Computed values

crystal	symmetry	system	theory	remark	result
CuZr	Cm	(001) plane strained biaxially by +0.75%	MACE-MPA-0 (machine-learned potential)	-	volume 17.9 Å³ per atom
montroydite (HgO)	-	[001]–[100] shear strain: +1.5%	PBE+D3(BJ)	without LO-TO splitting	highest phonon wavenumber at q = 0 (without LO–TO splitting) 559 cm^-1
CoNi3Ge2Si2	Pm	-	PBEsol	-	bulk modulus K 177 GPa
La2FeAlO6	Fm-3m	P = 7.5 GPa	HSE06	-	net spin moment 0.10 μB/atom
MoB2	P6_3/mmc	P = 4 GPa	PBE	-	density of electronic states g(E) within roughly 0.4 eV on either side of the Fermi level 0.289 states/eV per atom
SnSi3O8	Fmm2	-	revPBE	doubtful	directional harmonic mean hole mass ⟨1/m_h*⟩⁻¹ 2.039 m₀
ordered Hf0.5Ti0.5GeO4	I-4	-	PBEsol	doubtful	directional harmonic mean hole mass ⟨1/m_h*⟩⁻¹ 3.567 m₀
CdGeSe2	-	sheet	HSE06	doubtful	electron affinity χ 5.59 eV